crystal	symmetry	functional	result
chalcopyrite ZnSnP2	I-42d	r²SCAN	avg. on-site spring constant k of Zn 108 N/m; avg. on-site spring constant k of Sn 190 N/m; avg. on-site spring constant k of P 173 N/m
Ba₂Ni(BO₃)₂	No. 12	r²SCAN+U	avg. on-site spring constant k of Ba 126 N/m; avg. on-site spring constant k of Ni 152 N/m; avg. on-site spring constant k of B 582 N/m; avg. on-site spring constant k of O 280 N/m
C₈H₂₄As₆BiN₂RbS₁₂	No. 148	r²SCAN+rVV10	avg. on-site spring constant k of S 112 N/m
Li₂TaO₃	No. 12	r²SCAN	avg. on-site spring constant k of Li 49 N/m; avg. on-site spring constant k of Ta 518 N/m; avg. on-site spring constant k of O 205 N/m
LaS₂	No. 62	r²SCAN	avg. on-site spring constant k of La 119 N/m; avg. on-site spring constant k of S 109 N/m
BiCuSnS₄	No. 74	r²SCAN	avg. on-site spring constant k of Bi 121 N/m; avg. on-site spring constant k of Cu 45 N/m; avg. on-site spring constant k of Sn 129 N/m; avg. on-site spring constant k of S 103 N/m
plumboselite (Pb₃O₂(SeO₃))	-	r²SCAN+rVV10	avg. on-site spring constant k of Pb 142 N/m; avg. on-site spring constant k of Se 534 N/m; avg. on-site spring constant k of O 175 N/m
AgCuZnGeTe₄	No. 82	r²SCAN+rVV10	avg. on-site spring constant k of Ag 66 N/m; avg. on-site spring constant k of Cu 78 N/m; avg. on-site spring constant k of Zn 73 N/m; avg. on-site spring constant k of Ge 144 N/m; avg. on-site spring constant k of Te 121 N/m